Computed values

| Crystal | Case | Functional | Remark | ⁷¹Ga C_Q [MHz] |
|---|---|---|---|---|
| amorphous Ga-Zn oxide (Ga:Zn = 5:1) | Ga atom (bonded to 4 O; 3.60 Å from the defect) at interstitial H (charge -1; as a hydroxyl; nearest metals Ga at 2.3 Å, Ga at 2.3 Å, Zn at 3.0 Å, Ga at 3.0 Å and Ga at 3.1 Å) | LAK on r2SCAN geometries | such values missed their lab check; a learned potential made the glass; the structure isn't a minimum in HSE06; metals trap two of the electrons | -16.8 |